{"formula": "Li₃Tl₂Br₅", "sg": "C2/m, No. 12", "case": "+1% biaxial strain in the (001) plane", "xc": "MACE-MPA-0 (machine-learned potential)", "volume [Å³/atom]": 30}